Q: What does r2SCAN with the gap of HSE06, with independent particles give for Zn<sub>2</sub>BeTe<sub>3</sub> (Cc)?
A: The imaginary part of the film's refractive index at 633 nm is 0.00 and the n<sub>film</sub>(633 nm) is 2.87.